r2SCAN+rVV10 gives bcc W (100) on δ-NbN (100) a work of separation per unit area of 6.63 J/m^2, a shortest film–substrate distance of 2.11 Å and a work function difference (W minus NbN) of 0.943 eV.
r2SCAN+rVV10 predicts that Bi₂O₂Se (101) on Bi₂O₂S (011) has a work of separation per unit area of 1.33 J/m^2, a shortest film–substrate distance of 2.31 Å and an interface dipole potential of 0.0607 eV.
r2SCAN+rVV10 predicts that P-4m2 CdZnTe2(001) [zincblende (100)] on F-43m ZnTe(100), fit 2 has a work of separation per unit area of 1.08 J/m^2, a shortest film–substrate distance of 2.63 Å and an interface dipole potential of -0.0678 eV.
r2SCAN+rVV10 predicts that CrB₄ (100) on AlN (10-10) (remark: this method failed a lab check: work of separation) has a work of separation per unit area of 3.15 J/m^2.
r2SCAN+rVV10 predicts that Ba₂In₂O₅ (100) on CdGeAs₂ (101) has a work of separation per unit area of 1.33 J/m^2, a shortest film–substrate distance of 1.76 Å and an interface dipole potential of 0.635 eV.
r2SCAN+rVV10 gives MgCN₂ (01-12) on monoclinic HfO₂ (10-1) a work of separation per unit area of 1.58 J/m^2, a shortest film–substrate distance of 1.92 Å and an interface dipole potential of -0.851 eV.
r2SCAN+rVV10 gives GeSb₂Te₄ (0001) on Zr₃GeO₈ (001) a work of separation per unit area of 0.342 J/m^2, a shortest film–substrate distance of 3.25 Å and an interface dipole potential of -0.200 eV.
r2SCAN+rVV10 gives IrO₂ (100) on Mo₃B₂ (110), coincidence cell 3 a work of separation per unit area of 5.09 J/m^2, a shortest film–substrate distance of 1.93 Å and a work function difference (IrO₂ minus Mo₃B₂) of 1.27 eV.
r2SCAN+rVV10 predicts that LuVO₄ (100) on ScVO₄ (100) has a work of separation per unit area of 1.67 J/m^2, a shortest film–substrate distance of 2.14 Å and an interface dipole potential of -0.155 eV.
r2SCAN+rVV10 gives Fm-3m SrS(100) on F-43m GaSb(110), fit 2 a work of separation per unit area of 0.412 J/m^2, a shortest film–substrate distance of 2.47 Å and an interface dipole potential of -1.57 eV.
r2SCAN+rVV10 predicts that ScSe (100) on Rb₂Te (110) (remark: this method failed a lab check: work of separation) has a work of separation per unit area of 0.345 J/m^2.
r2SCAN+rVV10 gives ferroelectric orthorhombic ZrO₂ (110) on cubic CdS (110) a work of separation per unit area of 0.893 J/m^2, a shortest film–substrate distance of 2.17 Å and an interface dipole potential of -1.03 eV.
r2SCAN+rVV10 gives rhombohedral CuAlO₂ (01-12) on SrTiO₃ (110) a work of separation per unit area of 0.823 J/m^2, a shortest film–substrate distance of 1.88 Å and an interface dipole potential of 0.861 eV.
r2SCAN+rVV10 predicts that AlSb (110) on La₂O₂Te (103) has a work of separation per unit area of 0.852 J/m^2, a shortest film–substrate distance of 1.82 Å and an interface dipole potential of 1.87 eV.
r2SCAN+rVV10 gives LiF (100) on CaMg₂As₂ (10-11) a work of separation per unit area of 0.384 J/m^2, a shortest film–substrate distance of 2.04 Å and an interface dipole potential of -1.06 eV.
r2SCAN+rVV10 predicts that SrZrN₂ (10-14) on ScTaO₄ (010) has a work of separation per unit area of 1.40 J/m^2, a shortest film–substrate distance of 2.16 Å and an interface dipole potential of -1.87 eV.
r2SCAN+rVV10 gives AlGaAs₂ (100) [zincblende (110)] on ZrMo₂O₈ (001) a work of separation per unit area of 0.879 J/m^2, a shortest film–substrate distance of 1.80 Å and an interface dipole potential of 0.146 eV.
r2SCAN+rVV10 gives Cu₂SnTe₃ (101) on tetragonal ZrO₂ (101) (remark: this method failed a lab check: work of separation) a work of separation per unit area of 0.623 J/m^2.
r2SCAN+rVV10 predicts that δ-NbN (100) on NdHg (110), coincidence cell 2 has a work of separation per unit area of 1.82 J/m^2, a shortest film–substrate distance of 2.51 Å and a work function difference (NbN minus NdHg) of -0.410 eV.
r2SCAN+rVV10 predicts that Fm-3m Xe(110) on P63/m Ba4Ta2O9(0001) has a work of separation per unit area of 0.226 J/m^2, a shortest film–substrate distance of 3.30 Å and an interface dipole potential of 0.290 eV.
r2SCAN+rVV10 gives KCl (100) on GaAs (110) a work of separation per unit area of 0.213 J/m^2, a shortest film–substrate distance of 2.43 Å and an interface dipole potential of -0.991 eV.
r2SCAN+rVV10 gives cubic ZnS (110) on Tm₂O₂S (01-11) a work of separation per unit area of 0.766 J/m^2, a shortest film–substrate distance of 2.04 Å and an interface dipole potential of 1.18 eV.
r2SCAN+rVV10 predicts that Fd-3m ZnAl2O4(100) on P4mm BaTiO3(100) has a work of separation per unit area of 2.28 J/m^2, a shortest film–substrate distance of 1.76 Å and an interface dipole potential of -0.0650 eV.
r2SCAN+rVV10 gives PbCl₂ (100) on BeTe (100) a work of separation per unit area of 0.744 J/m^2, a shortest film–substrate distance of 1.95 Å and an interface dipole potential of -0.720 eV.